Simulation summary

HSE06 predicts that Sc on Si's site in Si2N2O (space group Cmc21) (charge 0, spin 1/2, about C1 symmetry, nucleus: O with 2 Si at 1.62 to 1.64 Å, 2.7 Å from the atom with the most spin) has a ¹⁷O HFC principal value A_ii (lowest in magnitude) of 0.23 MHz, a ¹⁷O HFC principal value A_ii (second largest in magnitude) of 0.33 MHz, a largest-magnitude principal value of the ¹⁷O hyperfine tensor of -15.7 MHz and a core correction A_1c to the ¹⁷O Fermi-contact hyperfine coupling of 4.14 MHz.

PBEsol on HSE06 geometries gives the Ti(Zr)-Vac(O) associate in monoclinic ZrO₂ (charge -1, spin 1/2, on the O site with 3 Zr at a mean 2.09 Å, about C1 symmetry, nucleus: Zr with 6 O at 2.04 to 2.29 Å, 3.85 Å from the atom with the most spin) a local spin population from Voronoi analysis of -0.049 electrons.

r²SCAN-D4//ωB97X-D3(BJ) gives the gas-phase formation of Ru(OH)₃F₂ and HF from Ru(OH)₂F₃ and H₂O by protonolysis (remark: the same calculation in ωB97M-V missed its lab check on transition metals' reaction enthalpies) a 298 K reaction enthalpy of -20.6 kJ/mol.

r²SCAN+rVV10 predicts that Ge(Te) in cadmium telluride (CdTe) (remark: the spin is unsure) has an unpaired electron number in the q = +2 state of 0.0, an unpaired electron number in the q = -1 state of 1 and an unpaired electron number in the q = -2 state of 0.0.

r2SCAN predicts that the N(O)-Hᵢ associate in copper oxide (Cu₂O) (space group Pn-3m) (charge 0, Cs symmetry, local vibrational mode: the 2nd highest of 5, a bend or wag of H across its bond to N) (remark: the structure may be metastable in r2SCAN) has a fractional contribution of the defect's hydrogen atom to the kinetic energy of the mode of 0.95, a fractional contribution of the defect's nitrogen atom to the kinetic energy of the mode of 0.03 and an angle between ⟨110⟩ and the displacement of the defect H atom of 1 degrees.

r²SCAN+rVV10 gives HBr adsorbed on hydroxylated α-quartz SiO₂(10-10) (7.6 vicinal SiOH nm⁻²) (coverage 0.76 per nm², intact) a Q_Bader(adsorbate), net of -0.01 e and an adsorption-induced vacuum level shift of 0.13 eV.

r2SCAN predicts that a Ga atom (with a share of the trapped electrons; neighbours O at 1.91, 1.95 and 2.01 Å; nearest metal Ga at 2.45 Å; 1.63 Å from the defect) at an O vacancy with one H 2.5 Å away (charge -1; as H on metal; the missing O was bonded to 3 Ga; the metals nearest to the vacant site are Ga at 1.1 Å, Ga at 1.6 Å, Ga at 2.5 Å, Ga at 3.1 Å and Ga at 3.4 Å) in amorphous Ga2O3 (remark: such values missed their lab check; a learned potential made the glass; metals trap two of the electrons) has a C_Q (e²qQ/h) of ⁷¹Ga of -26.6 MHz and a quadrupole asymmetry parameter η of 0.43.

HSE06 predicts that an O atom (bonded to 1 Ga at 1.81 Å, 1 In at 2.06 Å and 1 Zn at 2.08 Å; 4.4 Å from the defect's centre; 4.9 Å into the amorphous InGaZnO4 from the interface) at a Ga vacancy with added 2 H (charge +1; 2.0 Å into the amorphous InGaZnO4 from the interface) in a stack of amorphous Al2O3 on amorphous InGaZnO4 (remark: one small model of the interface; includes a wider rearrangement of the stack) has a ground-state intrinsic atomic orbital (IAO) charge on the oxygen atom of -0.95 e.

HSE06 on r²SCAN geometries gives an O atom (bonded to 3 In and 1 Zn; to 2 In and 1 Zn without the defect; 3.81 Å from the defect) at an O vacancy holding one H (charge +1; as H on metal; the missing O was bonded to 4 In; nearest metals In at 2.0 Å, In at 2.5 Å, In at 2.6 Å, In at 3.4 Å and In at 4.2 Å) in amorphous oxide with a metal composition of In:Ga:Zn = 10:1:1 (remark: such values missed their lab check; a learned potential made the glass) a NQCC C_Q for ¹⁷O of 2.89 MHz.

LAK on r²SCAN geometries predicts that In2O3 (Ia-3) with S on 4.17% of the O sites (1.9×10²¹ cm⁻³) (periodic array of neutral dopants, at the undoped r2SCAN lattice, no spin-orbit coupling) (remark: not checked against measurements) has a number of free carriers each dopant contributes to the host bands of 0.00.

r2SCAN predicts that a Ga atom (bonded to 5 O; to 4 O without the defect; 3.46 Å from the defect) at interstitial H (charge -1; as H on metal; nearest metals Zn at 1.7 Å, Zn at 1.9 Å, Zn at 2.0 Å, Zn at 3.1 Å and Zn at 3.4 Å) in amorphous oxide with a metal composition of In:Ga:Zn = 1:3:6 (remark: not checked against measurements; a learned potential made the glass; usually not the lowest form at this charge; includes a lasting rearrangement of the glass; without the cell's charged background, about 0.2 eV higher per unit of positive charge; with the core hole its sign may differ) has an initial-state Ga 1s core-level shift (CLS) from the mean Ga binding energy in the defect-free film of -0.14 eV and a Ga 1s binding energy shift without final-state effects, relative to the same atom in the absence of the defect of -0.23 eV.

r²SCAN+rVV10 gives a t-Hf₀.₅Zr₀.₅O₂ (100) slab in vacuum (P42/nmc, 12 cation layers) (indexed on a 3.6 × 3.6 × 5.2 Å cell, Hf and Zr in alternate planes, bare) (remark: not checked against measurements) a distance between cation planes 1 and 2, counting inward from the surface (average of top and bottom faces) of 1.191 angstrom, a distance between cation planes 2 and 3, counting inward from the surface (average of top and bottom faces) of 2.409 angstrom, a distance between cation planes 3 and 4, counting inward from the surface (average of top and bottom faces) of 1.420 angstrom, a distance between cation planes 4 and 5, counting inward from the surface (average of top and bottom faces) of 2.136 angstrom, a distance between cation planes 5 and 6, counting inward from the surface (average of top and bottom faces) of 1.550 angstrom and a distance between cation planes 6 and 7, counting inward from the surface (average of top and bottom faces) of 2.043 angstrom.

r²SCAN with half a core hole predicts that an O atom (of a hydroxyl; neighbours Zn at 2.05 Å (which has 4 O), Zn at 2.05 Å (4 O), Ga at 2.19 Å (5 O); H at 0.977 Å; 0.98 Å from the defect) at interstitial H (charge +1; as a hydroxyl; nearest metals Zn at 2.4 Å, Zn at 2.4 Å, Zn at 2.5 Å, Ga at 2.6 Å and Ga at 2.7 Å) in amorphous Ga-Zn-O with Ga:Zn = 1:1 (remark: such values missed their lab check; a learned potential made the glass; includes a lasting rearrangement of the glass) has a defect-induced shift of the same atom's O K-edge onset of 1.50 eV and an O K-edge absorption centroid shift relative to the same atom without the defect of 0.98 eV.

harmonic transition-state theory on optB88-vdW//rev-vdW-DF2 predicts that the reaction Mo(N(CH₃)₂)4* → Mo(N(CH₃)₂)3* + N(CH₃)₂* on Mo(321) precovered with 10.8 H per nm² (1.67 nm² cell) (remark: the same calculation in rev-vdW-DF2 missed its lab check on clean surfaces' barriers; may be too fast, as any rise to the separated fragments isn't counted) has a log10 of the rate constant of the forward reaction in s⁻¹ at 200 °C of 10.1, a log10 of the rate constant of the forward reaction in s⁻¹ at 300 °C of 10.6, a log10 of the rate constant of the forward reaction in s⁻¹ at 400 °C of 10.9 and a log10 of the reactive sticking probability at 300 °C, assuming no blocking by the layer of 0.0.

HSE06 predicts that the F(O)-Ge(Y) associate in cubic Y₂O₃ (space group Ia-3) (charge -1, spin 1/2, on the Y site with 6 O at a mean 2.28 Å, about C1 symmetry, nucleus: Y with 1 F at 2.22 Å and 5 O at 2.23 to 2.34 Å, 3.48 Å from the atom with the most spin) (remark: the isotropic part lacks core polarization) has a ⁸⁹Y hyperfine A-tensor eigenvalue of smallest magnitude of -8.74 MHz, a ⁸⁹Y principal hyperfine coupling constant (intermediate in magnitude) of -9.06 MHz and a largest-magnitude principal component of A(⁸⁹Y) of -14.0 MHz.

binary-encounter-Bethe (BEB) theory on G0W0 levels//ωB97X-D3(BJ) gives gaseous La(SH) (name: (sulfanyl)lanthanum) (remark: not checked against measurements; spin-contaminated) a rate coefficient for ionization by electron impact (Maxwell–Boltzmann distribution, k_BT_e = 2 eV) of 4.9e-15 m³/s, a rate coefficient for ionization by electron impact (Maxwell–Boltzmann distribution, k_BT_e = 3 eV) of 1.8e-14 m³/s, a rate coefficient for ionization by electron impact (Maxwell–Boltzmann distribution, k_BT_e = 5 eV) of 5.7e-14 m³/s and a rate coefficient for ionization by electron impact (Maxwell–Boltzmann distribution, k_BT_e = 10 eV) of 1.6e-13 m³/s.